| compound | case | method | remark | result |
|---|---|---|---|---|
| gaseous IrCl(OH) | name: chloro(hydroxo)iridium | B2GP-PLYP-D3(BJ)//ωB97X-D3(BJ) | not checked against measurements; not a one-electron transition, so may not be a spectrum's first strong band | vertical ionization potential 9.60 eV |
| gaseous SbH2(NMe2) | name: (dimethylamido)dihydridoantimony | CCSD(T)//ωB97X-D3(BJ) | not checked against measurements | vertical ionization potential 8.39 eV; adiabatic IP 7.65 eV |
| gaseous SiMe3(vinyl) | name: vinyltrimethylsilane | r2SCAN-D4//ωB97X-D3(BJ) | not checked against measurements | vertical ionization potential 9.26 eV; adiabatic IP 8.77 eV |
| gaseous PH(OMe) | name: hydrido(methoxo)phosphorus | B2GP-PLYP-D3(BJ)//ωB97X-D3(BJ) | not checked against measurements | vertical ionization potential 8.10 eV; adiabatic IP 7.83 eV; vertical electron affinity 0.41 eV; adiabatic electron affinity 0.72 eV; VDE of the anion 0.96 eV |
| gaseous TiCp(OH)3 | name: (cyclopentadienyl)trihydroxotitanium | r2SCAN-D4//ωB97X-D3(BJ) | not checked against measurements | vertical ionization potential 8.83 eV; adiabatic IP 8.12 eV; adiabatic electron affinity 0.29 eV; VDE of the anion 0.80 eV |
| gaseous VH4 | name: vanadium tetrahydride | B2GP-PLYP-D3(BJ)//ωB97X-D3(BJ) | not checked against measurements | vertical ionization potential 9.20 eV; vertical electron affinity 2.13 eV; adiabatic electron affinity 2.43 eV |
| gaseous SiCl3(OAc) | name: (acetato)trichlorosilane | r2SCAN-D4//ωB97X-D3(BJ) | not checked against measurements | vertical ionization potential 10.28 eV; adiabatic IP 9.81 eV; adiabatic electron affinity 0.68 eV; VDE of the anion 2.75 eV |
| gaseous IrCl2(NH2) | name: amidodichloroiridium | CCSD(T)//ωB97X-D3(BJ) | not checked against measurements | vertical ionization potential 8.66 eV; adiabatic IP 8.62 eV; vertical electron affinity 1.55 eV; adiabatic electron affinity 2.34 eV; VDE of the anion 2.84 eV |
| gaseous ZrCl(OH)2 | name: chlorodihydroxozirconium | ωB97M-V//ωB97X-D3(BJ) | not checked against measurements | vertical ionization potential 7.07 eV; adiabatic IP 6.87 eV; vertical electron affinity 0.45 eV; adiabatic electron affinity 0.59 eV; VDE of the anion 1.08 eV |
| gaseous SnCl3(NMe2) | name: trichloro(dimethylamido)tin | PBE0-D3(BJ)//ωB97X-D3(BJ) | not checked against measurements | vertical ionization potential 8.85 eV; adiabatic IP 8.13 eV; vertical electron affinity 0.66 eV; adiabatic electron affinity 2.04 eV; VDE of the anion 3.20 eV |
| gaseous RuH2Cl2 | name: dichlorodihydridoruthenium | CCSD(T)//ωB97X-D3(BJ) | not checked against measurements | vertical ionization potential 10.07 eV; IE_ad (rearranged cation structure) 9.11 eV; vertical electron affinity 2.43 eV; adiabatic electron affinity 2.69 eV; VDE of the anion 2.94 eV |
| gaseous MgF(NH2) | name: amidofluoromagnesium | ωB97M-V//ωB97X-D3(BJ) | not checked against measurements | vertical ionization potential 9.28 eV; adiabatic IP 9.00 eV; vertical electron affinity 0.03 eV; adiabatic electron affinity 0.30 eV; VDE of the anion 0.87 eV |
| gaseous Si(OH)(OtBu) | name: (tert-butoxo)(hydroxo)silicon | ωB97M-V//ωB97X-D3(BJ) | not checked against measurements | vertical ionization potential 9.11 eV; adiabatic IP 8.46 eV |
| gaseous TeI | name: tellurium monoiodide | ωB97M-V//ωB97X-D3(BJ) | not checked against measurements | vertical ionization potential 8.48 eV; adiabatic IP 8.48 eV; adiabatic electron affinity 2.35 eV |
| gaseous SiF3(OiPr) | name: trifluoro(isopropoxy)silane | CCSD(T)//ωB97X-D3(BJ) | not checked against measurements | vertical ionization potential 11.66 eV; adiabatic IP 10.58 eV |
| gaseous TaCl(NH2) | name: amidochlorotantalum | ωB97M-V//ωB97X-D3(BJ) | not checked against measurements; a ground state's spin is unsure; spin-contaminated | vertical ionization potential 7.44 eV; adiabatic IP 7.23 eV; vertical electron affinity 0.71 eV; adiabatic electron affinity 0.87 eV |